- Al(C2H5)3 adsorbed on Al-terminated RuAl(100) precovered with 1.9 dmbd per nm², 1.61 nm² cell, dmbd: 2,3-dimethylbutadiene: rev-vdW-DF2 net Bader charge on the adsorbate -0.41 e, work function change on adsorption -0.05 eV, highest harmonic wavenumber of the adsorbate 3020 cm-1
- Si(OEt)4 adsorbed on hydroxylated rutile SnO2(110), with 4.7 terminal OH and 4.7 bridging OH per nm², coverage 0.78 per nm², intact: r²SCAN+rVV10 net Bader charge on the adsorbate 0.04 e, vacuum level shift on adsorption -0.48 eV
- MoHCp2 adsorbed on Si-terminated Mo5Si3(110): rev-vdW-DF2 net Bader charge on the adsorbate -0.08 e, work function change on adsorption (one adsorbate per 1.68 nm²) -1.37 eV, highest harmonic wavenumber of the adsorbate 3150 cm-1
- MeOH adsorbed on InP(100)-(2×2), ending in P dimers with one H each, coverage 0.72 per nm², intact: r²SCAN+rVV10 net Bader charge on the adsorbate -0.02 e, vacuum level shift on adsorption -0.36 eV
- TaCl5 on 1 ML H-capped 4H-SiC(0001) (one H atop each top Si), coverage 1.02 per nm², intact: r²SCAN+rVV10 net Bader charge on the adsorbate -0.02 e, vacuum level shift on adsorption -0.03 eV
- SiH3Cl adsorbed on Ni-terminated δ-Ni2Si(100) (axes b < a < c) precovered with 5.7 Cl per nm², 1.05 nm² cell: rev-vdW-DF2 (remark: the layer rearranges into a higher form than its reference, and a lower one may exist) net Bader charge on the adsorbate 0.09 e, work function change on adsorption -0.18 eV, highest harmonic wavenumber of the adsorbate 2203 cm-1
- atomic C on mixed-terminated (Al/Co) CoAl(110) precovered with 6.6 AlCl species per nm², 0.91 nm² cell: rev-vdW-DF2 net Bader charge on the adsorbate -1.59 e, work function change on adsorption -0.07 eV, highest harmonic wavenumber of the adsorbate 871 cm-1
- Pt(MeCp)Me3 adsorbed on bare hexagonal La2O3(0001), coverage 0.83 per nm², intact: r²SCAN+rVV10 net Bader charge on the adsorbate 0.00 e, vacuum level shift on adsorption -0.19 eV
- atomic H adsorbed on Si-terminated MnP-type RhSi(011) (axes b < a < c) precovered with 12.6 H per nm², 1.58 nm² cell: rev-vdW-DF2 net Bader charge on the adsorbate -0.08 e, work function change on adsorption 0.00 eV, highest harmonic wavenumber of the adsorbate 1957 cm-1
- CH3C(CH)CH2 adsorbed on Al/Cu-terminated θ-CuAl2(101): rev-vdW-DF2 net Bader charge on the adsorbate -1.34 e, work function change on adsorption (one adsorbate per 1.41 nm²) -0.28 eV, highest harmonic wavenumber of the adsorbate 3023 cm-1
- cyclo[CCH2CH2CHCHCH2CH2CH] adsorbed on the Ir(111) surface bearing 3.9 N per nm², 1.03 nm² cell: rev-vdW-DF2 (remark: the layer rearranges into a higher form than its reference, and a lower one may exist) net Bader charge on the adsorbate -0.17 e, work function change on adsorption -1.17 eV, highest harmonic wavenumber of the adsorbate 2986 cm-1
- tris(silyl)amine on bare GaN(10-10), coverage 1.01 per nm², intact: r²SCAN+rVV10 (remark: at best metastable, as a reacted form is lower in r2SCAN+rVV10) net Bader charge on the adsorbate 0.06 e, vacuum level shift on adsorption -0.72 eV
- cyclo-C(O)CCHCHCHCCHCH adsorption structure on Rh(100): rev-vdW-DF2 net Bader charge on the adsorbate -0.86 e, work function change on adsorption (one adsorbate per 1.16 nm²) -0.82 eV, highest harmonic wavenumber of the adsorbate 3080 cm-1
- OOH adsorbed on Ru(0001) precovered with 3.1 Me-amd per nm², 1.59 nm² cell, Me-amd: N,N'-dimethylacetamidinate: rev-vdW-DF2 (remark: an adsorbed state may be short-lived) net Bader charge on the adsorbate -0.64 e, work function change on adsorption 0.20 eV, highest harmonic wavenumber of the adsorbate 3120 cm-1
- H2O adsorbed on Mo(321) precovered with 7.2 Br per nm², 1.11 nm² cell: rev-vdW-DF2 net Bader charge on the adsorbate -0.02 e, work function change on adsorption -0.08 eV, highest harmonic wavenumber of the adsorbate 3549 cm-1
- SiH2Cl2 on the Si-terminated tetragonal WSi2(112) surface at an initial O coverage of 12.9 atoms/nm², 1.24 nm² cell: rev-vdW-DF2 (remark: the surface itself rearranges; may include a further rebuilding of the surface) net Bader charge on the adsorbate 0.05 e, work function change on adsorption -0.58 eV, highest harmonic wavenumber of the adsorbate 2237 cm-1
- Zr(NMe2)4 adsorbed on β-Si3N4(0001) with 6.0 OH and 6.0 NH per nm², coverage 0.67 per nm², intact: r²SCAN+rVV10 (remark: the surface is metastable, as it has a lower form; at best metastable, as a reacted form is lower in r2SCAN+rVV10) net Bader charge on the adsorbate 0.15 e, vacuum level shift on adsorption -1.26 eV
- N2 adsorbed on bare Ti-terminated TiN(111), coverage 1.08 per nm², intact: r²SCAN+rVV10 (remark: the slab's magnetism is unchecked; the slab's magnetism is probably much exaggerated) net Bader charge on the adsorbate -1.85 e, work function change on adsorption 0.05 eV, magnitude of the adsorbate's Hirshfeld spin moment 0.02 μB
- SiH3N(CH3)2* on TaSi2(10-12) (Si-terminated) with 6.5 I per nm² pre-adsorbed, 1.53 nm² cell: rev-vdW-DF2 (remark: the surface itself rearranges; an adsorbed state may be short-lived; it may split as it lands; the search may have missed a lower arrangement of the layer) net Bader charge on the adsorbate 0.00 e, work function change on adsorption -0.13 eV, highest harmonic wavenumber of the adsorbate 3002 cm-1
- CF adsorbed on Si(100)-(2×1), with one OH and one H on each dimer, and every OH on the same side of the row, coverage 0.85 per nm², intact: r²SCAN+rVV10 (remark: the surface is metastable, as it has a lower form; at best metastable, as a reacted form is lower in r2SCAN+rVV10) net Bader charge on the adsorbate -1.17 e, vacuum level shift on adsorption 0.33 eV, magnitude of the adsorbate's Hirshfeld spin moment 0.67 μB
- CHC(C)N adsorbed on the Co/Si termination of CoSi2(110): rev-vdW-DF2 net Bader charge on the adsorbate -3.24 e, work function change on adsorption (one adsorbate per 1.21 nm²) -0.09 eV, highest harmonic wavenumber of the adsorbate 2994 cm-1
- CH3* on Al3Ta(110) (Al-terminated) with 8.6 Cl per nm² pre-adsorbed, 1.4 nm² cell: rev-vdW-DF2 (remark: the surface itself rearranges; the layer rearranges into a lower form than its reference; may include a further rebuilding of the surface) net Bader charge on the adsorbate -0.80 e, work function change on adsorption 0.04 eV, highest harmonic wavenumber of the adsorbate 3031 cm-1
- Si2H6 adsorbed on a Ni/Si-terminated NiSi(111) slab already carrying 1.3 iPr-amd per nm², 1.54 nm² cell, iPr-amd: N,N'-diisopropylacetamidinate: rev-vdW-DF2 (remark: an adsorbed state may be short-lived) net Bader charge on the adsorbate -0.03 e, work function change on adsorption 0.15 eV, highest harmonic wavenumber of the adsorbate 2160 cm-1
- NiCpN adsorbed on Al-terminated NiAl(100): rev-vdW-DF2 net Bader charge on the adsorbate -4.13 e, work function change on adsorption (one adsorbate per 1.0 nm²) -0.34 eV, highest harmonic wavenumber of the adsorbate 3026 cm-1
- C2H4 on chlorinated monoclinic HfO2(-111) with 2.3 terminal and 6.9 bridging Cl per nm², coverage 0.76 per nm², intact: r²SCAN+rVV10 net Bader charge on the adsorbate 0.02 e, vacuum level shift on adsorption -0.03 eV
- cyclo[CH2CH2CHCHCH2CHCHCH] adsorbed on Pt(111): rev-vdW-DF2 net Bader charge on the adsorbate 0.18 e, work function change on adsorption (one adsorbate per 1.29 nm²) -1.26 eV, highest harmonic wavenumber of the adsorbate 2989 cm-1
- atomic N adsorbed on AlN(10-10), with one OH on each top Al and one H on each top N, coverage 1.08 per nm²: r²SCAN+rVV10 (remark: the surface is metastable, as it has a lower form; a bond of the surface opens) net Bader charge on the adsorbate -1.50 e, vacuum level shift on adsorption -0.01 eV, magnitude of the adsorbate's Hirshfeld spin moment 0.21 μB
- SiH3(NMe2) adsorbed on bare ZrN(100), coverage 0.73 per nm², intact: r²SCAN+rVV10 net Bader charge on the adsorbate -0.01 e, work function change on adsorption -0.02 eV
- NH2 on amorphous Ta2O5 with 4.7 OH/nm², coverage 0.79 per nm², intact: r²SCAN+rVV10 (remark: one small patch, and a learned potential made the glass; the surface is metastable, as it has a lower form; at best metastable, as a reacted form is lower in r2SCAN+rVV10) net Bader charge on the adsorbate 0.01 e, vacuum level shift on adsorption -0.04 eV, magnitude of the adsorbate's Hirshfeld spin moment 0.83 μB
- AlEt3 adsorbed on hydroxylated wurtzite ZnO(0001), with 5.6 bridging OH per nm², coverage 0.92 per nm², intact: r²SCAN+rVV10 (remark: the slab has an unscreened polarization field; at best metastable, as a reacted form is lower in r2SCAN+rVV10; a bond of the surface opens) net Bader charge on the adsorbate 0.07 e, vacuum level shift on adsorption 1.39 eV
- adsorbed SiF4 on bare Pd(111), coverage 0.95 per nm², intact: r²SCAN+rVV10 net Bader charge on the adsorbate -0.05 e, work function change on adsorption -0.15 eV
- SiH2CH3 at Si-terminated MoSi2(112) (tetragonal polymorph) precovered by 9.7 CO per nm², 1.24 nm² cell: rev-vdW-DF2 (remark: the surface itself rearranges; an adsorbed state may be short-lived; the layer has a lower arrangement that the search missed; may include a further rebuilding of the surface) net Bader charge on the adsorbate 0.28 e, work function change on adsorption -0.77 eV, highest harmonic wavenumber of the adsorbate 3072 cm-1